crystal	space group	method	result	lab value
Mg5Pd2	#194	r²SCAN	(ρλ)_max (worst transport axis) 17.6 ×10⁻¹⁶ Ω m²	-
CsHSO4	#11	r²SCAN	shear modulus 7.7 GPa; elastic modulus 20.4 GPa; lateral contraction ratio ν 0.32; density 3.37 g/cm^3; bulk modulus 18.5 GPa; universal anisotropy index (5G_V/G_R + K_V/K_R − 6) 2.1	CsHSO4 (P21/c): density = 3.352 g/cm³ (289 K)